Simulation summary

Crystal & Space group & Case & Functional & Calculated smallest direct gap [eV] & Hole mass (harmonic mean over directions) [m_e] & Energy relative to the unstrained cell [meV/atom] & Uniaxial stress, positive in tension [GPa] \\
\hline
C4H4N8O2 & P21/c & -2.4% uniaxial strain along [001] & HSE06+D3 & 3.562 & 3.131 & 0.096 & -0.090 \\